SG4 run on Ba5Bi2OSe (space group #123) finished: C13 = 19.01 GPa, C33 = 65.46 GPa, C44 = 15.68 GPa, polycrystalline Poisson's ratio ν (Hill average) = 0.261, polycrystalline longitudinal sound velocity = 3.204 km s⁻¹, shear sound speed (polycrystalline) = 1.822 km s⁻¹
PBEsol run on V-Re compound VRe8 (space group #139) finished: E_form = 0.16 eV per atom